When the gas-phase dissociation ZnEt(SiMe3) → Zn(SiMe3) + C2H5 is calculated with r2SCAN-D4//ωB97X-D3(BJ) (remark: not checked against measurements), the BDE at 0 K is 2.46 eV. When the vacancy-Si pair (V_{O}–Si_{Hf}) in baddeleyite-type hafnium dioxide (charge state +2, at two O sites coordinated by 3 Hf at 2.04–2.14 Å and 4 Hf at 2.14–2.25 Å, respectively) is calculated with r2SCAN meta-GGA, the average Bader charge of 3 O atoms 3.5 Å from the defect center is -1.30 e, the Bader atomic charge at a single Hf site (distance to defect centre: 4.7 Å) is 2.67 e and the Bader atomic charge at a single O site (distance to defect centre: 4.8 Å) is -1.32 e. When SiH3Cl adsorbed on bare α-Al2O3(0001) (coverage 0.73 per nm², intact) is calculated with r2SCAN+rVV10 (remark: partly dissociated, with a bond stretched by over 18%; at best metastable, as a reacted form is lower in r2SCAN+rVV10; a bond of the surface opens), the Q_Bader(adsorbate), net is 0.00 e and the vacuum energy level shift on adsorption is 0.09 eV. When SiH3OCH(CH2N(CH3)2)(CH3)(ad) on the nickel (111) crystal face is calculated with rev-vdW-DF2 (remark: this method missed its lab check), the energy of adsorption (negative = exothermic) is -0.79 eV and the ΔEf (references: CH4(g), NH3(g), H2O(g), SiH4(g), H2(g)) is 3.04 eV. We ran RPBE//rev-vdW-DF2 on CH2* → CH* + H* on Ru(10-15) (remark: not checked against measurements) and found that its reaction energy for separately adsorbed reactants and products is -0.50 eV. We ran ωB97M-V/C-PCM//B3LYP-D4 on the aqueous cleavage of the Ge-O bond of Ge(OH)3-OSiH3 (a cluster model of SiGe's oxide) by H3PO4 (3 further explicit waters, etchant at 1 mol/L, associative path) (remark: this method missed its lab check; in ωB97M-V/SMD it lies below a neighboring minimum, so is no barrier from that side) and found that its free energy at 25 °C of the third activated complex (cleavage of the Ge-O bond) with the separated reactants taken as zero is 29.3 kJ mol⁻¹. When diffusion of the Al vacancy along the Σ5 (310)[001] symmetric tilt grain boundary in CsCl-type NiAl is calculated with DFT (PBEsol) (remark: not checked against measurements), the ΔEm ([001]) is 1.15 eV, the ΔEm ([1-30]) is 2.64 eV, the minimum migration barrier over directions, relative to the bulk value is -0.76 eV and the migration barrier in the easiest direction minus the bulk's, plus the segregation energy is -1.55 eV. We ran r2SCAN meta-GGA on InAs:Sn (F-43m, N_Sn = 5.6×10²⁰ cm⁻³, 3.12% of In sites) (without spin-orbit coupling, r2SCAN+rVV10 cell size and shape kept as before doping, periodically spaced neutral dopants) (remark: not checked against measurements; the sampled k-points may miss some valleys) and found that its Fermi energy measured from the bottom of the conduction band in the dopant-free host with as many added electrons and a uniform neutralizing background is 1.312 eV. When ZnEt2 adsorbed on hydroxylated anatase TiO2(001), with 4.7 terminal OH per nm² (associative (non-dissociative) adsorption at 0.78 nm⁻²) is calculated with RPBE-D3//r2SCAN+rVV10 (remark: not checked against measurements; the real surface's reconstruction is left out), the adsorption energy, defined as E(adsorbate/surface) − E(surface) − E(free adsorbate) is -0.65 eV. When a Ga atom (neighbours O at 1.81, 1.84 and 1.99 Å; nearest metal Zn at 2.68 Å; 1.67 Å from the defect) with the most spin in its sphere at an O vacancy holding one H (charge 0; as H on metal; the missing O was bonded to 3 Ga; nearest metals Ga at 1.7 Å, Ga at 1.9 Å, Ga at 2.1 Å, Zn at 2.6 Å and Zn at 3.4 Å) in amorphous gallium-zinc oxide (1:2 Ga:Zn) is calculated with r2SCAN meta-GGA (remark: a learned potential made the glass; it may ionize in a larger cell; this form is never the stable one in HSE06), the site-projected s spin magnetisation (PAW sphere) is 0.109 electrons, the α minus β p-electron population in the atom's PAW sphere is 0.104 electrons and the l = 2 spin population in the atom's PAW augmentation sphere is 0.008 electrons. When IrAl (CsCl prototype), Σ5 (310)[001] symmetric tilt GB, S on Ir site (substitutional at the most compressed Ir site, one solute per 0.85 nm²) is calculated with r2SCAN meta-GGA (remark: not checked against measurements), the segregation energy relative to a substitutional site in bulk IrAl (negative = favorable segregation) is -0.94 eV. When O vacancy in amorphous Al2O3 stack with TaN(001) electrodes and 4.8 extra O per nm² (amorphous Al2O3 region, 7.8 Å away from the last atomic plane of the electrode at interface 2, bonded to 3×Al, 8.0×10¹³ cm⁻²) is calculated with HSE06 hybrid DFT (remark: one site in one model), the defect charge state in electronic equilibrium with the electrode is 0.00 e, the Bader electron transfer from the defect to the electrode is -0.02 and the d_min(Al–Al) across the vacancy is 2.85 angstrom. When gaseous WO2Br2 (name: dibromodioxotungsten) is calculated with PBE0-D3(BJ)//ωB97X-D3(BJ) (remark: not checked against measurements), the vertical ionization energy is 11.14 eV, the adiabatic IE is 11.07 eV, the EA_v is 1.73 eV, the adiabatic electron affinity Eea is 2.25 eV and the vertical photodetachment energy of the anion is 2.85 eV. We ran HSE06-D3(BJ) on r2SCAN+rVV10 geometries on atomic carbon (one atom) on a freestanding monolayer h-BN nanosheet with a single B-site vacancy (remark: barely checked against measurements) and found that its binding energy at the most stable site (relative to the free atom, positive if bound) is 13.79 eV. When the gas-phase reaction Ge(iPrCp)2 → Ge(iPrCp) + iPrCp is calculated with a collision-limit estimate on CCSD(T)//PBE0-D3(BJ) (remark: not checked against measurements), the log₁₀ of the upper-bound high-pressure-limit rate coefficient in s⁻¹ at 200 °C is -8.7, the log₁₀ of the upper-bound high-pressure-limit rate coefficient in s⁻¹ at 300 °C is -3.4 and the log₁₀ of the upper-bound high-pressure-limit rate coefficient in s⁻¹ at 400 °C is 0.3. We ran ωB97M-V/C-PCM//B3LYP-D4 on the reaction SiH(SiH3)(OH)-SiH3 + F⁻ (Si-Si cleavage, aqueous, Si cluster model) (3 additional explicit water molecules, 1 M etchant, associative mechanism) (remark: this method missed its lab check; rough, as its top isn't a saddle) and found that its Δ‡G at 25 °C (greatest increase from the reactants or any preceding local minimum) is 46.5 kJ mol⁻¹ and its log10 of the Eyring rate constant per bond (s⁻¹) at 25 °C and 1 M etchant is 4.6.